ωB97M-V//r²SCAN+rVV10 run on SiH2(NEt2)2 adsorbed on α-cristobalite SiO2(101) with 4.9 Si-CH3 per nm², coverage 0.61 per nm², intact (remark: not checked against measurements) finished: E_ad (negative values indicate attraction to the surface) = -0.68 eV
RPA@PBEsol//r²SCAN+rVV10 run on AlCl3 adsorbed on bare Si(111), with adatoms and rest atoms (2×2), coverage 0.65 per nm², intact (remark: not checked against measurements; counts from the monomer, though the vapour can be largely dimers) finished: E_ad (negative values indicate attraction to the surface) = -1.77 eV
rev-vdW-DF2//r²SCAN+rVV10 run on SiMe2(NMe2)2 adsorbed on hydroxylated monoclinic HfO2(-111), with 2.3 terminal OH and 2.3 bridging OH per nm², adsorbed without dissociation, 0.76/nm² (remark: not checked against measurements) finished: E_ad (negative values indicate attraction to the surface) = -1.10 eV
ωB97M-V//r²SCAN+rVV10 run on PF5 bound to hydroxylated α-Al2O3(0001), areal density of bridging OH 15.3/nm², adsorbed without dissociation, 0.73/nm² (remark: not checked against measurements; at best metastable, as a reacted form is lower in r2SCAN+rVV10; a bond of the surface opens) finished: E_ad (negative values indicate attraction to the surface) = -1.24 eV